Simulation summary

| crystal | space group | system | functional | remark | result |
|---|---|---|---|---|---|
| BaLi4Se3(10-17) | R-3m | - | r²SCAN+rVV10 | - | surface energy 0.46 J m⁻² |
| B6Os2Ru | Pmmn | - | r2SCAN | - | crystal density 11.10 g/cm^3; ΔE vs. competing phases -1 meV atom⁻¹; cohesive energy per atom 6.90 eV atom⁻¹; N(E_F) 0.19 per eV per atom |
| Sc3HfN4 | Cmmm | - | r²SCAN+rVV10 | - | G-modulus 184 GPa; Young's modulus (Y) 438 GPa |
| Br2ClI3NbTl | P1 | - | r²SCAN+rVV10 | - | formation energy per atom -0.86 eV atom⁻¹ |
| Ag3HfPd2(113) | P4/mmm | - | PBEsol | - | surface energy 1.35 J m⁻² |
| Ca4NdO5 | C2/m | - | r2SCAN | - | crystal density 4.48 g/cm^3; ΔE vs. competing phases 61 meV atom⁻¹; N(E_F) 0.16 per eV per atom |
| KFeO2 | Pna21 | - | r²SCAN+U, with HSE06's ε∞ | - | highest phonon frequency at Γ with the non-analytical term correction 767 1/cm |
| BrGeSi | P-3m1 | - | HSE06 | - | calculated energy band gap 1.63 eV |
| CuLi2Sb | F-43m | temperature: 300 | derived from AMSET without the carriers' screening of phonons (r²SCAN's bands fitted to HSE06's, with spin-orbit coupling), and from the phonons' Boltzmann equation (r²SCAN+rVV10) | - | figure of merit zT at 600 K and optimal hole doping, with κ_l scaled from its 300 K value 0.55 |
| Y3Zr9Pt9Au3Sb16 | P1 | - | r²SCAN with independent particles and HSE06's gap, where absorption reaches 1 per μm | by direct transitions alone, 0.33 eV above the indirect gap | optical absorption edge taken at α = 1 μm⁻¹ 1.23 eV |
| Al2S3 | Cmc2_1 | temperature: 300 | HSE06 | - | κ_L along c at 300 K (HSE06, phonon BTE) 13.23 W/m·K |
| C4H11NBr2 | Pnma | - | r²SCAN+rVV10 | - | bulk modulus 14 GPa |
| Ba2LaPN4 | P21/m | temperature: 300 | Boltzmann equation in PET-MAD, on a structure that the potential relaxed and DFT didn't | - | isotropic average of the lattice thermal conductivity κ_l at 300 K from MLP-based BTE calculations 2.31 W/m·K; lattice thermal conductivity (LTC) along the highest-LTC direction, MLFF-based BTE, 300 K 3.34 W/m·K; min. principal κ_L (300 K, BTE, MLIP) 1.48 W/m·K; κ_ph anisotropy ratio (max/min, 300 K, MLFF + BTE) 2.26; average isotopically pure lattice thermal conductivity at 300 K (BTE, machine-learning potential) 2.32 W/m·K; mean ratio of phonon linewidth to phonon frequency at 300 K from the Boltzmann equation with MLIP force constants 1.74 % |
| Mo10PbRe2S10Se6Th | P-1 | - | r2SCAN | - | G-modulus 48 GPa; Young's modulus (Y) 121 GPa |
| Hf3NdS6(011) | Cmcm | - | r²SCAN+rVV10 | - | surface energy 0.82 J m⁻² |
| AgCuAl2S4 | I-42m | (105) surface | r2SCAN | - | surface energy 0.58 J m⁻² |